Calculated properties

1. IrCoSb2 (P-3m1): r2SCAN L* value 75, colour parameter a* 1, CIELAB b* 8, chroma C* 8
2. Ru4NbTi5 (P4/mmm): r2SCAN L* value 81, colour parameter a* 0.00, CIELAB b* 0.00, chroma C* 0.00
3. Pd3RhSe8 (R-3m): r²SCAN+rVV10 L* value 76, colour parameter a* 0.00, CIELAB b* 4, chroma C* 4
4. LaPtCu2Ga2 (Cmmm): r2SCAN L* value 79, colour parameter a* -1, CIELAB b* 12, chroma C* 12
5. Y6CO2N2 (C2/m): r2SCAN L* value 60, colour parameter a* 1, CIELAB b* 7, chroma C* 7
6. Ta2FeB2 (Immm): r2SCAN L* value 75, colour parameter a* 0.00, CIELAB b* 5, chroma C* 5
7. CuSr2SbP (Cmc2_1): r²SCAN+rVV10 L* value 63, colour parameter a* -6, CIELAB b* 4, chroma C* 8
8. Sn2Al3CuCa3 (P-62m): r2SCAN L* value 81, colour parameter a* -1, CIELAB b* 3, chroma C* 3
9. Ga3Mg (Pmm2): r2SCAN L* value 95, colour parameter a* 1, CIELAB b* -1, chroma C* 1
10. PdNiTi (C2/m): r2SCAN L* value 77, colour parameter a* 1, CIELAB b* -5, chroma C* 5
11. PdCa2Si (Amm2): r2SCAN L* value 78, colour parameter a* 1, CIELAB b* 5, chroma C* 5
12. AgBaTe2Se4 (I-42m): r²SCAN+rVV10 L* value 66, colour parameter a* 1, CIELAB b* 4, chroma C* 4
13. La3Pt4Cu2 (C2/m): r2SCAN L* value 76, colour parameter a* -4, CIELAB b* -2, chroma C* 4
14. Zn5NiHf (P4/mmm): r2SCAN L* value 78, colour parameter a* -4, CIELAB b* 3, chroma C* 5
15. AgCu2La (R-3m): r2SCAN L* value 78, colour parameter a* -1, CIELAB b* 9, chroma C* 9
16. NiV3Hf2 (R-3m): r2SCAN L* value 82, colour parameter a* 1, CIELAB b* 9, chroma C* 9
17. Cu4AuZn (P21/m): r2SCAN L* value 88, colour parameter a* 2, CIELAB b* 9, chroma C* 9
18. Mg2Hf2Zr (I4/mmm): r2SCAN L* value 82, colour parameter a* 3, CIELAB b* 0.00, chroma C* 3
19. Zr6C5O (C2/m): r2SCAN L* value 63, colour parameter a* -2, CIELAB b* -3, chroma C* 4
20. Ti6PtTe2 (P-62m): r2SCAN L* value 79, colour parameter a* 4, CIELAB b* 3, chroma C* 5
21. AgPtSr2 (Amm2): r2SCAN L* value 72, colour parameter a* 8, CIELAB b* 1, chroma C* 8
22. WTi2Zr (P4/mmm): r2SCAN L* value 79, colour parameter a* 0.00, CIELAB b* 5, chroma C* 5
23. Ba2AgZnSn2 (P-6m2): r2SCAN L* value 74, colour parameter a* -2, CIELAB b* 21, chroma C* 22
24. CoSbSe (Pmn2_1): r2SCAN L* value 76, colour parameter a* 1, CIELAB b* 0.00, chroma C* 1
25. Sc6SiTe3S2 (C2/m): r2SCAN L* value 66, colour parameter a* 3, CIELAB b* 6, chroma C* 7
26. InCu5Ca (R-3m): r2SCAN L* value 85, colour parameter a* 5, CIELAB b* 9, chroma C* 10
27. Na4P3 (Cmcm): r2SCAN L* value 49, colour parameter a* 3, CIELAB b* -13, chroma C* 13
28. Ga2Hf (Cmmm): r2SCAN L* value 79, colour parameter a* 1, CIELAB b* -1, chroma C* 1
29. Zn2Ni3Sc2 (R-3m): r2SCAN L* value 77, colour parameter a* -1, CIELAB b* 7, chroma C* 7
30. YIrSn3 (I4mm): r2SCAN L* value 80, colour parameter a* 1, CIELAB b* 0.00, chroma C* 1
31. ordered Nb7W0.5Mo0.5 (Cmmm): r2SCAN L* value 80, colour parameter a* 1, CIELAB b* 0.00, chroma C* 1
32. CuRh2Mg6 (P-3m1): r2SCAN L* value 77, colour parameter a* 2, CIELAB b* -3, chroma C* 4